Calculated properties

formula & symmetry & functional & remark & ΔEf [eV per atom] & lab value \\
\hline
WSn2S6 & P-3m1 & DFT (PBE) & doubtful: it includes the strain energy of another functional's geometry & -0.33 & - \\
ScLuTa2O8 & P2 & DFT (PBEsol) & - & -3.29 & - \\
Mg3La & Fm-3m & WC & - & -0.13 & formation enthalpy = -12.9 kcal/mol, or -0.14 eV/atom (298 K) \\
W3GeSi5 & Fmm2 & DFT (PBEsol) & doubtful: it includes the strain energy of another functional's geometry & -0.36 & - \\
B20 AlPt & - & DFT (PBE) & doubtful: it includes the strain energy of another functional's geometry & -1.03 & formation enthalpy = -47.95 kcal/mol (298 K) \\
Sr2SnNbO6 & P4/mmm & r2SCAN meta-GGA & - & -2.74 & - \\
TaSbS5 & I4mm & LAK & doubtful: it includes the strain energy of another functional's geometry & -0.26 & - \\
PtSTe & P-6m2 & DFT (PBE) & doubtful: it includes the strain energy of another functional's geometry & 0.14 & - \\
ordered PtPdSi0.5Ge1.5 & Pm & DFT (PBEsol) & - & -0.57 & - \\
ZrCrN2 & P-6m2 & r2SCAN+rVV10 & - & -1.09 & - \\
Zn6SnGe & Pmm2 & r2SCAN meta-GGA & - & 0.20 & - \\
lutetium tantalate (LuTaO4) & P-4m2 & DFT (PBE) & doubtful & -3.01 & - \\
ordered In0.125Al0.875N & Cm & r2SCAN meta-GGA & doubtful: it includes the strain energy of another functional's geometry & -1.46 & - \\
ordered W0.5Mo0.5S2 & R3m & DFT (PBE) & doubtful: it includes the strain energy of another functional's geometry & -0.87 & - \\
Ti2HfMoC4 & C2/m & PET-OMAD-S (machine-learned potential) & - & -0.74 & - \\
ordered Al0.5Ga0.5As & Ima2 & DFT (PBE) & - & -0.42 & - \\